Computed values

| Crystal | Space group | Case | Theory | Remark | Result |
|---|---|---|---|---|---|
| Mn-Au compound MnAu3 | - | slab model of the (0001) surface, around 9 Å in thickness | DFT-PBEsol | not the ground state | cell length a 5.686 Å; avg. NN distance r_NN 2.800 Å; thickness d from the bottommost to the topmost atom 7.111 Å |
| HfZrS2Te2 | - | Sb substituting for Te in a sheet, 25% Sb | DFT-r2SCAN | doubtful | E_vac − E_F 5.58 eV |
| barium copper oxide (BaCu2O2) | #141 | Ni-for-Cu substitution (NiCu), 1/12 substitution | r2SCAN+rVV10 | - | cell spin magnetic moment 1 Bohr magnetons; largest on-site spin moment 0.880 Bohr magnetons |
| vanadium molybdenum germanide (VMoGe4) | #67 | - | BEEF-vdW | - | average DOS within approximately ±0.4 eV of the Fermi level 0.399 states/eV per atom |
| RbBaBr3 | Pmmn | Sr substituting for Rb, 1 in 6 | DFT (LDA) | doubtful: it includes the strain energy of another functional's geometry | substitution energy 0.50 eV |
| Fe-Pd compound Fe4Pd5 | #139 | (100) face, t_film = 8.0 Å | optB88-vdW | - | average DOS within approximately ±0.2 eV of the Fermi level 0.954 states/eV per atom; spin polarization near the Fermi level -65.05 %; largest on-site spin moment 2.911 Bohr magnetons |
| potassium chromite | #12 | Sn-for-Cr substitution (SnCr), 1/8 substitution | DFT-PBEsol | - | largest on-site spin moment 2.746 Bohr magnetons |
| β-OsP4 | P-1 | - | DFT-r2SCAN | - | cell volume per atom 15.7 Å³ per atom |
| Y-Sc-Cu compound Y5ScCu4 | #123 | neutral Cu vacancy (VCu) (site 1 of 2), relative to the pure elements, supercell of 40 atoms | MACE-MPA-0 (machine-learned potential) | - | defect formation energy 1.08 eV |
| Cr-Fe-Co compound CrFeCo2 | #119 | - | PBEsol+DMFT | - | long-time d-shell moment in the paramagnet (maximum over sites) 0.743 Bohr magnetons; largest instantaneous d-shell magnetic moment 2.070 Bohr magnetons; m*/m_band 1.736 |
| Ca-Pd compound Ca5Pd2 | #2 | Zr-for-Ca substitution (ZrCa) (4-fold site), 1/20 substitution | DFT-r2SCAN | - | cell length a 6.666 Å; cell length b 7.594 Å; unit cell dimension c 8.924 Å; mean dopant–neighbour distance over the 4 closest atoms 2.744 Å; volume change per atom -1.426 % |
| chalcopyrite silver aluminium sulfide | - | Pt-for-Al substitution (PtAl), 1/10 substitution | WC | - | cell spin magnetic moment 2.997 Bohr magnetons; largest on-site spin moment 1.096 Bohr magnetons |
| indium gallium arsenide (In4GaAs5) | #119 | (100) face, t_film = 6.4 Å | MACE-MPA-0 (machine-learned potential) | - | surface energy γ 0.50 J m⁻² |
| titanium niobium cobalt germanide (TiNb2Co4Ge4) | #44 | - | MACE-MPA-0 (machine-learned potential) | - | G_VRH 86.50 GPa; Hill-averaged Young's modulus 226.9 GPa; max. Γ phonon freq. (computed cell) 323.4 cm^-1; ΔE_mix vs. Immm Ti3Co4Ge4 and Immm Nb3Co4Ge4 -2.873 meV per atom; Poisson's ratio (Hill) 0.311; longitudinal wave speed c_L in a polycrystal 6.205 km/s |
| indium gallium aluminum nitride (InGaAl6N8) | #156 | Si-for-Al substitution (SiAl) (site 5 of 6), 16.7% Si doping | OFR2 | doubtful | calculated maximum gap around the Fermi energy 0.406 eV |
| Ba3Hf2ZrO9 | P-3m1 | Nb substituting for Hf, 1 in 6 | PBE0 | - | cell spin magnetic moment 1 Bohr magnetons |